Computed values

At the HSE06 level, GaSc2F9 [P-3m1] (remark: doubtful: differences from other cells or methods may come from unequal k-meshes, smearings or other settings) shows an electron effective mass of 3.52 electron masses.
According to PBEsol+U, AlHgCuTe3 [Cm] has an electron effective mass of 0.06 electron masses.
At the HISS level, Pb3O4 [Pbam] (at 6 GPa) shows an electron effective mass of 0.47 electron masses.
According to PBEsol, AlAgMg2S4 [Ama2] has an electron effective mass of 0.23 electron masses.
At the r2SCAN level, KMg4PAs2 [P4/mmm] (at 2 GPa) (remark: doubtful) shows an electron effective mass of 0.39 electron masses.
At the GLLB-SC level, SiO2 [P1] (+2% axial strain along [100] at fixed cross-section) shows an electron effective mass of 0.64 electron masses. In experiments on SiO2 (amorphous), the electron mass is 0.5 m_e (film, tunnelling effective mass, thermally grown thin oxide, Fowler-Nordheim tunnelling).
At the PBEsol level, Cd5BeTe6 [P3m1] shows an electron effective mass of 0.08 electron masses.
According to HSE06, Mn2GeSe4 [I-42m] has an electron effective mass of 0.60 electron masses.